AM05 predicts that the point defect Nb$_\text{W}^{×}$ in Ta$_3$NbW$_2$Ru$_2$ (Pmm2, no. 25) (32-atom cell, chemical potentials of the pure elements) (remark: doubtful: it includes the strain energy of another functional's geometry) has a formation energy of 0.03 eV.
r2SCAN+D4 gives a neutral O vacancy in La4Cu2O (I4/mmm) (35-atom cell, from the pure elements) a formation energy of 6.91 eV.
PET-OMat-S (machine-learned potential) predicts that a neutral Zr vacancy (next to 4 Ge and 2 Si) in Zr3GeSi (C2/m) (30-atom cell, from the pure elements) has a formation energy of 3.75 eV.
PET-OMat-S+D3(BJ) (machine-learned potential) gives the point defect Se$_\text{S}^{×}$ in AlPSSe$_3$ (P1, no. 1) (36-atom cell, chemical potentials of the pure elements) a formation energy of 0.47 eV.